Computed values

Crystal; System; Functional; Ge-H distance at the transition state (a bond that the reaction forms) [Å]; Si-H distance at the transition state (a bond that the reaction breaks) [Å]; Si-Ge distance at the transition state (a bond that the reaction breaks) [Å]; Lower bound on the transition state's imaginary frequency [cm-1]
H/Ge(111) at a coverage of one H on every top-layer Ge atom; etch step (*Ge)SiHF2 → *GeH + SiF2(g) (SiF2 leaving), 1.25 nm² cell; r2SCAN+rVV10; 1.89; 1.71; 2.44; 416